First-principles data

Compound  Case  Method  Remark  Relative decrease in lattice thermal conductivity κL at 300 K [%]  Excess thermal resistivity at 300 K [m K/kW]
β-carborundum  oxygen replacing carbon, q = +1, 1 unpaired spin, defect density 1e20 cm⁻³, without phonon-carrier scattering  r2SCAN + T-matrix and Boltzmann transport  this method missed its lab check on dopants that give free carriers; the defect's scattering is probably a little low; leaves out scattering by the defect's spin or reorientation  47  1.7